First-principles data

crystal & symmetry & case & theory & lowest optical phonon at the zone centre (negative if imaginary) [cm⁻¹] \\
\hline
La3ZnCd2 & #123 & - & r2SCAN & 56.01 \\
AlB2-type NbB2 & P6/mmm & +3.6% shear strain between [11-20] and [0001] & MACE-MPA-0 (machine-learned potential) & 335.2 \\